When Cs$_{3}$S$_{2}$Se$_{2}$Ta (Fmm2, No. 42) is calculated with GGA-PBEsol, the volume per atom is 37.6 Å³/atom.

We ran GGA-PBEsol on GeLi$_{4}$Pb$_{2}$S$_{4}$Se$_{4}$Sn (P2, No. 3) and found that its volume per atom is 22.4 Å³/atom.

We ran GGA-PBEsol on Fe$_{3}$Ta$_{2}$V (P6$_{3}$/mmc, No. 194) and found that its volume per atom is 12.9 Å³/atom.

When Ge$_{3}$Ni$_{4}$Pd$_{4}$Sn (Fmm2, No. 42) is calculated with MACE-MPA-0 (machine-learned potential), the volume per atom is 14.6 Å³/atom.

When IrSr$_{2}$Zn (R3m, No. 160) is calculated with MACE-MPA-0 (machine-learned potential), the volume per atom is 32.9 Å³/atom.

We ran GGA-PBEsol on Gd4MnFe3Si4 (I-42m) and found that its volume per atom is 17.5 Å³/atom.

When CsGaBr4 (Pnma) is calculated with GGA-PBEsol, the volume per atom is 37.6 Å³/atom.

When Ba$_{3}$LaO$_{8}$RuZn (Amm2, No. 38) is calculated with HSE, the volume per atom is 15.2 Å³/atom.

When AlCu$_{4}$InS$_{6}$ (Cm, No. 8) is calculated with HSE, the volume per atom is 19.3 Å³/atom.

When Cr$_{2}$MnO$_{8}$W (Cmmm, No. 65) is calculated with PET-OMat-S (machine-learned potential) (remark: not the ground state), the volume per atom is 10.7 Å³/atom.

We ran PET-OMat-S (machine-learned potential) on Ag2CuTaTe4 (P-42m) and found that its volume per atom is 31.5 Å³/atom.

We ran rev-vdW-DF2 on GeSSnTe (Pm, No. 6) and found that its volume per atom is 26.4 Å³/atom.

We ran GGA-PBEsol on ZrTiPt2Pd4 (P4/mmm) and found that its volume per atom is 15.2 Å³/atom.

We ran GGA-PBEsol on IrLa$_{3}$Ni$_{2}$Zn$_{3}$ (P-62m, No. 189) and found that its volume per atom is 19.5 Å³/atom.

When Br$_{4}$ClI$_{3}$ (Imm2, No. 44) is calculated with rev-vdW-DF2, the volume per atom is 34.1 Å³/atom.

When Sc8Ir2Cu3AuIn2 (Pm) is calculated with SevenNet-l3i5 (machine-learned potential), the volume per atom is 19.1 Å³/atom.